Calculated properties

| Crystal | Space group | System | Method | Remark | Result |
|---|---|---|---|---|---|
| ZrxW1−xS2 (x = 0.762) | P-3m1 | statistically disordered mixed crystal | r2SCAN+rVV10 | - | mean sizes of spin moments in atomic spheres (W) 0.18 μB |
| NixMg1−xTa2O6 (x = 0.75) | P42/mnm | statistically disordered mixed crystal | r2SCAN+U | - | mean sizes of spin moments in atomic spheres (Ni) 1.71 μB |
| YTixV1−xO3 (x = 0.5) | Pnma | statistically disordered mixed crystal | r2SCAN+U | - | mean sizes of spin moments in atomic spheres (Ti) 0.27 μB; mean sizes of spin moments in atomic spheres (V) 1.92 μB |
| Sn0.619Cr0.381Se2 | P-3m1 | random alloy | r2SCAN+rVV10 | - | mean sizes of spin moments in atomic spheres (Cr) 2.80 μB; mean sizes of spin moments in atomic spheres (Se) 0.09 μB |
| MoxIr1−xO2 (x = 0.75) | P42/mnm | statistically disordered mixed crystal | r2SCAN+U | - | mean sizes of spin moments in atomic spheres (Ir) 0.31 μB; mean sizes of spin moments in atomic spheres (Mo) 1.18 μB; mean sizes of spin moments in atomic spheres (O) 0.08 μB |
| V0.375Ti0.625O2 | Pmma | random alloy | r2SCAN+U | The cell didn't keep the structure that is given, since the atoms of one kind of site moved 0.10 Å together, so its values are those of a distorted form | mean sizes of spin moments in atomic spheres (V) 0.80 μB |
| Cr2Ga0.25Al0.75C | P63/mmc | statistically disordered mixed crystal | DFT (r2SCAN) | - | mean sizes of spin moments in atomic spheres (Cr) 1.35 μB; mean sizes of spin moments in atomic spheres (C) 0.10 μB |
| FexSc1−xF3 (x = 0.75) | R-3c | statistically disordered mixed crystal | r2SCAN+U | - | mean sizes of spin moments in atomic spheres (Fe) 4.09 μB |
| Sr2V0.733Ir0.267O4 | I4/mmm | statistically disordered mixed crystal | r2SCAN+U | One of its two starts of the spins gave no result, and may have been far lower, so its energies are only upper limits | mean sizes of spin moments in atomic spheres (V) 0.61 μB; mean sizes of spin moments in atomic spheres (Ir) 0.18 μB |
| (CrxFe1−x)2B (x = 0.75) | I4/mcm | statistically disordered mixed crystal | DFT (r2SCAN) | - | mean sizes of spin moments in atomic spheres (Cr) 0.28 μB; mean sizes of spin moments in atomic spheres (Fe) 2.15 μB |
| MnxFe1−xSiO3 (x = 0.5) | P21/c | statistically disordered mixed crystal | r2SCAN+U | - | mean sizes of spin moments in atomic spheres (Fe) 3.42 μB; mean sizes of spin moments in atomic spheres (Mn) 4.18 μB |
| Fe1.5Cr0.5O3 | R-3c | random alloy | r2SCAN+U | - | mean sizes of spin moments in atomic spheres (Fe) 3.89 μB; mean sizes of spin moments in atomic spheres (Cr) 2.34 μB; mean sizes of spin moments in atomic spheres (O) 0.05 μB |